At the r2SCAN+rVV10 level, the reaction O-H* + AlEt3 → O-AlEt2* + C2H6 (first ligand exchange) on hydroxylated monoclinic ZrO₂(1̄11), with 4.5 bridging OH per nm² (1.33 nm² surface cell) shows a length of the new Al-O bond in the product of 1.75 Å.